First-principles data

r²SCAN predicts that an O atom (neighbours Ga at 1.81 Å (which has 4 O), Zn at 1.89 Å (3 O), Zn at 1.97 Å (4 O); 2.97 Å from the defect) at an O vacancy holding one H (charge +1; as H on metal; the missing O was bonded to 2 Ga and 2 Zn; nearest metals Zn at 1.6 Å, Zn at 2.2 Å, Ga at 2.3 Å, Ga at 2.6 Å and Ga at 3.5 Å) in a-InGaZnO4 (cooling rate 3 K/ps) (remark: such values missed their lab check; a learned potential made the glass) has a C_Q (e²qQ/h) of ¹⁷O of 4.86 MHz and an electric field gradient asymmetry parameter of 0.30.

r²SCAN+rVV10 gives a surface O atom (bonded to Si, and to Mo of the adsorbate; 0.1 Å above the adsorbate-free surface's top heavy atom) beside the adsorbed product of the step O-MoOCl3* + H2O → O-MoCl3(OH)2* (earlier: MoOCl4 binds at O-H and loses Cl as HCl) on (101)-oriented α-cristobalite SiO2 with a single-silanol surface concentration of 4.9 × 10¹⁴ cm⁻² (coverage 0.61 per nm²) (remark: the product may have lower forms) an O–Si bond length of 1.64 Å and a d(O–Mo_ads) of 1.84 Å.

transition-state theory on r²SCAN+rVV10 gives the reaction [C5H13O2Si]* + Mo(NtBu)2(NMe2)2 → NMe2* + [C5H13O2Si]Mo(NtBu)2(NMe2)* (Mo(NtBu)2(NMe2)2 = bis(tert-butylimido)bis(dimethylamido)molybdenum) at a full inhibitor layer of trimethoxy(propyl)silane (bound by Si(nPr)(OMe)3 → SiC5H13O2* + CH2O* + ½ H2; 2.0 per nm²) on pristine Mo(110) (1.54 nm² cell, gas at 10 Pa) (remark: not checked against measurements; from a constrained structure, not a true saddle; the product can fall back, so it assumes a further step that takes 1 s; with estimated vibrations) a log10(r_net / s⁻¹) per site at 150 °C, competing reactions neglected of -34.7, a log10(r_net / s⁻¹) per site at 250 °C, competing reactions neglected of -31.8 and a log10(r_net / s⁻¹) per site at 350 °C, competing reactions neglected of -29.8.

r²SCAN gives zirconium on the hafnium site paired with carbon on the oxygen site (ZrHf–CO) in baddeleyite-type HfO2 (charge +4, at a 3-fold site of O, C1 symmetry, local vibrational mode: the 2nd highest of 3, mainly a stretch of O-C) a mode kinetic energy fraction on the defect C of 0.67, a mode kinetic energy fraction on O at 1.32 Å from the defect's C of 0.26 and a mode kinetic energy fraction on O at 1.30 Å from the defect's C of 0.05.

HSE06 ΔSCF on r²SCAN+rVV10 geometries predicts that an N atom (in C6H19N2Si, which has no bond to the surface; bonded to 2 C and Si) of reacted SiMe2(NMe2)2 (turned into C6H19N2Si (with H from the slab, with no bond to the surface)) on OH-terminated anatase TiO2(001) (4.7 terminal OH nm⁻²) (coverage 0.78 per nm²) (remark: not checked against measurements; the real surface's full reconstruction is left out; other products may be lower) has a ΔEb(N 1s) vs. N bound to 2 C and one Si in gaseous (CH3)2Si[N(CH3)2]2 of 1.06 eV.

DD-PBE0 on HSE06 geometries gives interstitial cobalt paired with a substitutional aluminum atom (Co_i–Al_Si) in Si-I (charge 0, spin 1, about C3v symmetry, nucleus: Si with 3 Si at 2.35 Å, 1 Al at 2.47 Å and 1 Co at 2.70 Å, 2.7 Å from the atom with the most spin, mean of 3 alike) a spin-up minus spin-down electron count in the atom's Voronoi cell of 0.020 electrons.

GGA-PBEsol predicts that HfO2:(Sc,F) in the polar Pca2₁ phase, 12.5% cation-site Sc and 6.25% anion-site F (stress-free, one quasi-random Hf28Sc4O60F4 cell) has an average clamped static dielectric constant of 21.2, an ε11^S (static, a = long axis) of 19.2, a constant-strain static dielectric constant, b-axis component of 22.3 and a clamped static relative permittivity along the polar axis c of 22.2.

B2GP-PLYP-D3(BJ)//ωB97X-D3(BJ) predicts that the TaCl4⁺ + NSi2H6 + 2e⁻ channel in electron ionization of gas-phase TaCl4(NSi2H6) (remark: not checked against measurements) has a thermodynamic energy threshold E_thr at 0 K of 11.26 eV.

transition-state theory with Eckart tunneling on PBE0-D3(BJ)//ωB97X-D3(BJ) predicts that the gas-phase reaction TiF4 + CH3OH → Ti(CH3O)F3 + HF (remark: the same calculation in ωB97M-V missed its lab check on rates) has a log₁₀ of the rate coefficient in cm³ molecule⁻¹ s⁻¹ at 100 °C in the high-pressure limit of -16.0, a log₁₀ of the rate coefficient in cm³ molecule⁻¹ s⁻¹ at 200 °C in the high-pressure limit of -15.5, a log₁₀ of the rate coefficient in cm³ molecule⁻¹ s⁻¹ at 300 °C in the high-pressure limit of -15.1 and a log₁₀ of the rate coefficient in cm³ molecule⁻¹ s⁻¹ at 400 °C in the high-pressure limit of -14.8.

HSE predicts that a Ge vacancy near the interface of pseudomorphic Si0.5Ge0.5 on Si(001) (0.7 Å into the Si0.5Ge0.5 from interface 1, at a site bonded to 1 Ge + 3 Si) (remark: one site in one model) has a net spin moment of the cell at charge -2 of 0.00 μB and a shortest distance between Si atoms on opposite sides of the vacancy, charge state -2 of 2.56 Å.

HSE predicts that substitutional Sb on the Mo site in freestanding 2H-MoTe2 monolayer (remark: the spin is unsure; may be a broken-symmetry spin state; such sites, shapes and spins missed their lab check) has a total spin magnetization for charge state +2 of 1 μB and a total spin magnetization for charge state +1 of 0.0 μB.

LDA on r²SCAN+rVV10 geometries gives ferroelectric orthorhombic (Pca2_1) ZrO2(001) sandwiched between CoAl(110) electrodes under short-circuit conditions (8 cation planes thick, CsCl-type CoAl strained to fit the film, abrupt single-domain model, polarization counted from cubic fluorite) (remark: the same calculation in HSE06 missed its lab check; the electrode is strained by up to 6.5%; sensitive to spin) an electron Schottky barrier height with polarization pointing away from the interface of 0.98 eV, a Schottky barrier for electrons ΦBn (P toward the contact) of 1.69 eV, a depth of the valence-band maximum below the electrode Fermi level (P away from the interface) of 2.83 eV and a hole barrier Φh at the interface with positive bound polarization charge of 2.12 eV.

HSE06 ΔSCF on r²SCAN+rVV10 geometries predicts that a Cl atom (bonded to Si, and to Si of the surface; Cl-Si 2.20 Å, Cl-surface Si 2.26 Å; one of 2 alike) of intact adsorbed SiCl4 on bare (0001)-oriented β-Si3N4 surface (coverage 0.67 per nm²) (remark: its lab check passed, but had no case like this; the surface is metastable, as it has a lower form; at best metastable, as a reacted form is lower) has a Cl 2p3/2 core-electron binding energy (CEBE) from the adsorbate-free substrate's vacuum level on a scale anchored to one measured line of 206.62 eV.

HSE gives O-deficient site (V_O) with added N close to the a-Al2O3/a-InGaZn4O7 interface (1.9 Å into the amorphous Al2O3 from interface 1) (remark: one site in one model; a lower structure may be missing; includes a wider rearrangement of the stack; not checked against measurements) a binding energy with respect to atomic N (positive = exothermic binding) at EF = EV of amorphous InGaZn4O7 of 4.87 eV and an energy released on binding a free N atom, with the Fermi level at mid-gap of amorphous InGaZn4O7 of 2.40 eV.

r²SCAN+rVV10 predicts that a surface Si atom (bonded to 2 Co and Si, and to F and C of the adsorbate; 0.6 Å above the adsorbate-free surface's top heavy atom) beside reacted CF2 (split into CF (on Co and Si) and F (on Si)) on Si-terminated bare CoSi2(111) surface (outermost trilayer Si-Co-Si) (coverage 0.91 per nm²) (remark: other products may be lower) has a shortest Si-Co bond distance of 2.13 Å, a maximum Si–Co bond length of 2.49 Å, a r(Si-Si) of 2.61 Å, a d(Si–F_ads) of 1.59 Å and a d(Si–C_ads) of 1.83 Å.

GGA-PBEsol gives carbon on the oxygen site (CO) in rock-salt MgO (charge +4, C relaxed off the site, like an interstitial beside a vacancy) a C–Mg distance (5th to 7th nearest Mg among the neighbors of C and of its initial site) of 3.61 Å and a k_stretch(C–Mg) for the 5th–7th closest Mg to C among those adjacent to it or to its initial site of 0.7 eV/Å².